First-principles data

Calculations on an N atom (bonded to 2 H and N, and to Al of the surface; donating an H bond to N; one of 2 alike) of intact adsorbed N2H4 on clean (10-10)-oriented AlN surface (coverage 1.08 per nm²) with PBEsol ΔSCF on r²SCAN+rVV10 geometries (remark: not checked against measurements) yield a N 1s core-level shift with respect to N bound to 2 H and another N in gaseous N2H4 of 0.51 eV.